## antiferrodistortive strontium titanium oxide, niobium incorporated on the titanium sublattice, in the q = +1 charge state
r2SCAN results
remark: such values missed their lab check, which had only other elements
initial-state Sr 3d core-level shift (CLS) in binding energy vs. pristine bulk, mean over 8 atoms 3.4 Å from the defect centre: 0.03 eV
ΔEB(Ti 2p) w.r.t. perfect bulk (initial-state approx., 1 atom, 3.9 Å from defect center): 0.02 eV